Calculated properties

tetragonal Hf-Pd-In compound HfPd₂In (P4/mmm, tetragonal), neutral In-on-Pd antisite, 32-atom cell, from the pure elements | MACE-MPA-0 (machine-learned potential) | formation energy 1.6 eV
FeTeO3F (P21/c), neutral O vacancy (site 3 of 3), 48-atom cell, from the pure elements | r2SCAN+rVV10 (remark: not the ground state; doubtful: it includes the strain energy of another functional's geometry) | formation energy 3.7 eV
orthorhombic Sc-Ir-Al compound Sc₄IrAl₃ (Pmmm, orthorhombic), neutral Ir-on-Sc antisite (next to 4 Al, 4 Ir and 6 Sc), 32-atom cell, from the pure elements | r2SCAN+SOC | formation energy 0.8 eV
tetragonal Cs₄TlCl₅ (cesium thallium chloride) (I4, tetragonal), neutral Tl self-interstitial, 40-atom cell, from the pure elements | DFT-PBEsol | formation energy 1.6 eV
Cs3RbAg2Bi2 (Pm), neutral Bi vacancy (site 2 of 2), 32-atom cell, from the pure elements | DFT-HSE06 (remark: doubtful: it includes the strain energy of another functional's geometry) | formation energy 2.6 eV
tetragonal Y-Au-Al compound Y₄AuAl₃ (P4/mmm, tetragonal), neutral Y self-interstitial, 32-atom cell, from the pure elements | DFT-PBEsol (remark: doubtful) | formation energy 2.5 eV
Mo2CoNi (P4/mmm), neutral Co vacancy, 32-atom cell, from the pure elements | r2SCAN+rVV10 (remark: doubtful: it includes the strain energy of another functional's geometry) | formation energy 2.2 eV
orthorhombic Ti₅Ru₆Sb (titanium ruthenium antimonide) (Immm, orthorhombic), neutral Ru monovacancy (next to 6 Ru, 1 Sb and 7 Ti), 24-atom cell, from the pure elements | DFT-r2SCAN | formation energy 1.9 eV